When rock-salt RbF(001) (11.5 Å film) is calculated with DFT-PBE, the electron affinity (EA) is 0.8 eV.
We ran DFT-PBE on the (001) surface of diamond-cubic Ge (Fd-3m) (11.5 Å film, hydrogen-capped) and found that its electron affinity (EA) is 3.9 eV.
When a 2D sheet of CdCl2-type CoCl<sub>2</sub> (2 layers) is calculated with rev-vdW-DF2, the electron affinity (EA) is 6.3 eV.
When ordered Mg<sub>0.5</sub>Zn<sub>0.5</sub>O(11-20) (P3m1, no. 156) (8.2 Å film) is calculated with DFT-PBEsol, the electron affinity (EA) is 3.7 eV.